Calculated properties

crystal  space group  case  method  result
Al5GaP6  P31m, No. 157  under biaxial strain of +1.6% in the (0001) plane, other dimensions fixed  DFT-PBE  ⟨dNN⟩ 2.406 Å; shortest bond length from P to its first coordination sphere 2.406 Å; distance from P to its farthest first-shell neighbor 2.419 Å
Mn2CoNiGe2  P-6m2, No. 187  under biaxial strain of -1.5% in the (0001) plane, other dimensions fixed  DFT-PBEsol  ⟨dNN⟩ 2.369 Å; shortest bond length from Mn to its first coordination sphere 2.528 Å; distance from Mn to its farthest first-shell neighbor 2.624 Å
SnGeSi10  Cm, No. 8  shear strain of +0.75% between the [001] and [010] directions  DFT-PBE  ⟨dNN⟩ 2.382 Å; shortest bond length from Sn to its first coordination sphere 2.526 Å; distance from Sn to its farthest first-shell neighbor 2.580 Å
TaWS2Se2  -  sheet, +1% biaxial strain in its plane  DFT-PBEsol  ⟨dNN⟩ 2.462 Å; out-of-plane distance between the outermost atoms 3.212 Å; shortest bond length from Se to its first coordination sphere 2.542 Å; distance from Se to its farthest first-shell neighbor 2.593 Å
Sr2ZrSnO6  Pmm2, No. 25  in the unit cell of Ca2ZrSnO6  DFT-PBEsol  ⟨dNN⟩ 2.147 Å; avg. NN distance at the Sr site (4 neighbors) 2.724 Å
Cu3Au-type Pt3Ni  -  under biaxial strain of +1% in the (001) plane, other dimensions fixed  DFT-PBE  ⟨dNN⟩ 2.756 Å; shortest bond length from Ni to its first coordination sphere 2.756 Å; distance from Ni to its farthest first-shell neighbor 2.770 Å
LiAlS2  R3m, No. 160  in the unit cell of LiAlSe2  DFT-PBEsol  ⟨dNN⟩ 2.285 Å; avg. NN distance at the S site (4 neighbors) 2.457 Å
AgYS2  R-3m, No. 166  in the unit cell of KYS2  DFT-PBE  ⟨dNN⟩ 2.897 Å; avg. NN distance at the Ag site (6 neighbors) 3.149 Å
TiMoCoAl  Pmmm, No. 47  under biaxial strain of +3% in the (010) plane, other dimensions fixed  DFT-PBE  ⟨dNN⟩ 2.629 Å; shortest bond length from Co to its first coordination sphere 2.629 Å; distance from Co to its farthest first-shell neighbor 3.301 Å
marcasite-type FeSe2  Pnnm  +2% biaxial strain in the (010) plane, other dimensions held  DFT-PBE  ⟨dNN⟩ 2.388 Å; shortest bond length from Se to its first coordination sphere 2.388 Å; distance from Se to its farthest first-shell neighbor 2.641 Å
GaSe  -  2D form  DFT-PBEsol  ⟨dNN⟩ 2.448 Å; out-of-plane distance between the outermost atoms 5.303 Å; a-axis lattice constant 3.758 Å; b-axis length 22.15 Å; avg. NN distance at the Se site (3 neighbors) 2.476 Å
Ni6SbSe2  I4mm  on the lattice of Ni6SbTe2  DFT-PBEsol  ⟨dNN⟩ 2.441 Å; mean first-shell distance at the Se site 2.477 Å